Simulation summary

| Compound | Space group | Functional | Result |
|---|---|---|---|
| Nb3TeI3Cl4 | P3m1 | HSE06 | calculated least direct gap 1.59 eV; calculated band gap with spin-orbit coupling 1.44 eV; calculated least direct gap with spin-orbit coupling 1.50 eV |
| Cs2KAmBr6 | Fm-3m | HSE06 | calculated least direct gap 2.79 eV |
| lithium ozonide (LiO3) | Imm2 | HSE06 | calculated least direct gap 3.36 eV |
| CrPaZrO6 | P-31c | HSE06 | calculated least direct gap 3.58 eV; calculated band gap with spin-orbit coupling 3.54 eV |
| C15H14N2 | Fdd2 | HSE06 | calculated least direct gap 3.00 eV; calculated band gap with spin-orbit coupling 2.94 eV |
| MgAl2H8 | P-3m1 | GW (G0W0@r2SCAN) | calculated least direct gap 8.04 eV; quasiparticle weight at valence top 0.79; quasiparticle weight at conduction bottom 0.83 |
| MgV5O10 | P1 | HSE06 | calculated least direct gap 1.47 eV |
| CaAl2C2 | P-3m1 | HSE06 | calculated least direct gap 2.77 eV; calculated band gap with spin-orbit coupling 1.59 eV |